Simulation summary

| compound | functional | remark | result |
|---|---|---|---|
| the reaction MoH2(Cp)* → MoH(Cp)* + H* on Mo(321) | harmonic transition-state theory on optB88-vdW//rev-vdW-DF2 | the same calculation in rev-vdW-DF2 missed its lab check on barriers; the barrier may be far too high, as the path may not begin at the reactant's lowest pose | log10 of the forward rate coefficient in s⁻¹ at 200 °C 10.8; log10 of the forward rate coefficient in s⁻¹ at 300 °C 11.5; log10 of the forward rate coefficient in s⁻¹ at 400 °C 11.9; log10(k_rev/s⁻¹) at 300 °C, per site at unit coverages 9.6 |
| c-[C(C(C)(CH3))CCC(CH)CHCH]* + O* → c-[C(C(C)(CH3))CCC(C)CHCH]* + OH* on Ru(0001) | harmonic transition-state theory on r²SCAN+rVV10//rev-vdW-DF2 | the same calculation in rev-vdW-DF2 missed its lab check on barriers | log₁₀(k1/s⁻¹), forward step, per site with θ = 1 for each adsorbed reactant, T = 200 °C -4.7; log₁₀(k1/s⁻¹), forward step, per site with θ = 1 for each adsorbed reactant, T = 300 °C -1.5; log₁₀(k1/s⁻¹), forward step, per site with θ = 1 for each adsorbed reactant, T = 400 °C 0.8; log10(k_rev/s⁻¹) at 300 °C, per site at unit coverages 3.8 |
| step from cyclo[C(CH2)CCHCHCH]* and O* (initial state) to cyclo[C(CH)CCHCHCH]* and OH* (final state) on the Pt(111) facet | harmonic transition-state theory on rev-vdW-DF2 | this method missed its lab check on barriers | log₁₀(k1/s⁻¹), forward step, per site with θ = 1 for each adsorbed reactant, T = 200 °C -2.8; log₁₀(k1/s⁻¹), forward step, per site with θ = 1 for each adsorbed reactant, T = 300 °C 0.1; log₁₀(k1/s⁻¹), forward step, per site with θ = 1 for each adsorbed reactant, T = 400 °C 2.2; log10(k_rev/s⁻¹) at 300 °C, per site at unit coverages 2.1 |
| splitting of SiF3CH3* into CH3* + SiF3* on the mixed nickel/silicon-terminated NiSi(111) surface | harmonic transition-state theory on optB88-vdW//rev-vdW-DF2 | the same calculation in rev-vdW-DF2 missed its lab check on barriers | log10 of the forward rate coefficient in s⁻¹ at 200 °C -5.8; log10 of the forward rate coefficient in s⁻¹ at 300 °C -2.8; log10 of the forward rate coefficient in s⁻¹ at 400 °C -0.6; log10(k_rev/s⁻¹) at 300 °C, per site at unit coverages -10.5; log10 of the probability of reaction per surface impingement from the gas at 300 °C -15.0 |
| step from cyclo[CH(O)CHCH2CHCHCH]* and O* (initial state) to cyclo[CCH(O)CHCHCHCH2]* and OH* (final state) on the Rh(211) facet | harmonic transition-state theory on optB88-vdW//rev-vdW-DF2 | the same calculation in rev-vdW-DF2 missed its lab check on barriers | log₁₀(k1/s⁻¹), forward step, per site with θ = 1 for each adsorbed reactant, T = 200 °C 2.6; log₁₀(k1/s⁻¹), forward step, per site with θ = 1 for each adsorbed reactant, T = 300 °C 4.5; log₁₀(k1/s⁻¹), forward step, per site with θ = 1 for each adsorbed reactant, T = 400 °C 5.7; log10(k_rev/s⁻¹) at 300 °C, per site at unit coverages 1.7 |
| reaction AlCpCl* → Al(Cp)* + Cl* on Al-terminated Al3Ta(110) | harmonic transition-state theory on RPBE//rev-vdW-DF2 | - | log10 of the forward rate coefficient in s⁻¹ at 200 °C 8.8; log10 of the forward rate coefficient in s⁻¹ at 300 °C 9.4; log10 of the forward rate coefficient in s⁻¹ at 400 °C 9.9; log10(k_rev/s⁻¹) at 300 °C, per site at unit coverages 12.1 |
| the reaction MoCl2* + H* → MoCl* + HCl* on Si-terminated tetragonal MoSi2(112) | harmonic transition-state theory on r²SCAN+rVV10//rev-vdW-DF2 | the same calculation in rev-vdW-DF2 missed its lab check on barriers | log₁₀(k1/s⁻¹), forward step, per site with θ = 1 for each adsorbed reactant, T = 200 °C -6.8; log₁₀(k1/s⁻¹), forward step, per site with θ = 1 for each adsorbed reactant, T = 300 °C -3.1; log₁₀(k1/s⁻¹), forward step, per site with θ = 1 for each adsorbed reactant, T = 400 °C -0.6; log10(k_rev/s⁻¹) at 300 °C, per site at unit coverages 10.7 |
| CH2CHCH2* → CH2CHCH* + H* on Al/Ir-terminated IrAl(110) | harmonic transition-state theory on r²SCAN+rVV10//rev-vdW-DF2 | the same calculation in rev-vdW-DF2 missed its lab check on barriers | log10 of the forward rate coefficient in s⁻¹ at 200 °C 5.1; log10 of the forward rate coefficient in s⁻¹ at 300 °C 6.5; log10 of the forward rate coefficient in s⁻¹ at 400 °C 7.5; log10(k_rev/s⁻¹) at 300 °C, per site at unit coverages 6.7 |
| the reaction SiBr* + H* → HBr* + Si* on Si-terminated C49-TiSi2(021) (axes a < c < b) | harmonic transition-state theory on r²SCAN+rVV10//rev-vdW-DF2 | the same calculation in rev-vdW-DF2 missed its lab check on barriers | log₁₀(k1/s⁻¹), forward step, per site with θ = 1 for each adsorbed reactant, T = 200 °C -5.1; log₁₀(k1/s⁻¹), forward step, per site with θ = 1 for each adsorbed reactant, T = 300 °C -1.9; log₁₀(k1/s⁻¹), forward step, per site with θ = 1 for each adsorbed reactant, T = 400 °C 0.3; log10(k_rev/s⁻¹) at 300 °C, per site at unit coverages 11.6 |
| the reaction CH3C(CH2)OH* → CH3C(CH)OH* + H* on Ir(111) | harmonic transition-state theory on rev-vdW-DF2 | this method missed its lab check on barriers | log10 of the forward rate coefficient in s⁻¹ at 200 °C 8.8; log10 of the forward rate coefficient in s⁻¹ at 300 °C 9.6; log10 of the forward rate coefficient in s⁻¹ at 400 °C 10.2; log10(k_rev/s⁻¹) at 300 °C, per site at unit coverages 7.7; log10 of the probability of reaction per surface impingement from the gas at 300 °C 0.0 |
| formation of SiH3SiH2SiH2* and HBr* from Si3H8* and Br* on the silicon-terminated TiSi(210) surface (indexed with b < c < a) | harmonic transition-state theory on optB88-vdW//rev-vdW-DF2 | the same calculation in rev-vdW-DF2 missed its lab check on barriers; an adsorbate has partly split; a lower path, on which other bonds change too, may exist | log₁₀(k1/s⁻¹), forward step, per site with θ = 1 for each adsorbed reactant, T = 200 °C -4.1; log₁₀(k1/s⁻¹), forward step, per site with θ = 1 for each adsorbed reactant, T = 300 °C -1.0; log₁₀(k1/s⁻¹), forward step, per site with θ = 1 for each adsorbed reactant, T = 400 °C 1.2; log10(k_rev/s⁻¹) at 300 °C, per site at unit coverages 8.1 |
| transfer of one hydrogen atom from adsorbed CH3NCH2 to the Mo/N-terminated β-Mo2N(001) surface to leave adsorbed CH2NCH2 | harmonic transition-state theory on RPBE//rev-vdW-DF2 | - | log10 of the forward rate coefficient in s⁻¹ at 200 °C 5.6; log10 of the forward rate coefficient in s⁻¹ at 300 °C 6.8; log10 of the forward rate coefficient in s⁻¹ at 400 °C 7.7; log10 of the probability of reaction per surface impingement from the gas at 300 °C -0.4 |
| reaction Cu(P(CH3)3)* → Cu* + P(CH3)3* on Al-terminated θ-CuAl2(001) | harmonic transition-state theory on rev-vdW-DF2 | this method missed its lab check on barriers | log10 of the forward rate coefficient in s⁻¹ at 200 °C 4.7; log10 of the forward rate coefficient in s⁻¹ at 300 °C 6.1; log10 of the forward rate coefficient in s⁻¹ at 400 °C 7.0 |